Mg2Mn(PO4)2 (P21/c) | r²SCAN+U | shortest P–O distance 1.53 angstrom | shortest Mg–O distance 1.96 angstrom | shortest Mn–O distance 2.13 angstrom
Gd2S3-type Y2O3 (Pnma), N on O's site, site 4c at 0.13 0.25 0.78 | r²SCAN with HSE06 band edges | unpaired electron number in the q = +3 state 2 | unpaired electron number in the q = +2 state 1 | unpaired electron number in the q = +1 state 0.00 | unpaired electron number in the q = 0 state 1 | unpaired electron number in the q = -1 state 0.00
M-YTaO4 (C2/c), O vacancy, site 8f at 0.24 0.47 0.21 | r²SCAN with HSE06 band edges | ZPL for capture of a valence-band hole (initial charge state +1) 3.44 eV | relaxation energy for hole capture in charge state +1 1.36 eV | average phonon energy for hole capture in charge state +1 45 meV | lower-bound Huang-Rhys factor for capture of a hole by the defect with charge +1 30.0 | classical barrier ΔEb for non-radiative hole capture in the +1 charge state 0.80 eV | free-to-bound emission peak (radiative hole capture, initial q = +1) 2.09 eV
SrSn4Te5 (strontium tin telluride) (Immm), (1 0 5) surface, terminated by SrSn4Te5 over SrSn4Te5, from the bulk band edges | HSE06 | conduction band minimum below the vacuum level 3.36 eV